DFT results

formula & space group & observed & theory & result \\
\hline
Ra$_{2}$ZnWO$_{6}$ & R$\bar{3}$m & - & r²SCAN & formation energy from the elements -2.61 eV/atom \\
Rb$_{2}$SiF$_{6}$ & Fm$\bar{3}$m & density = 3.332 g/cm³ (293 K) & r²SCAN0 & calculated E$_{g}$ (direct) 10.99 eV; volumetric mass density 3.55 g/cm3 \\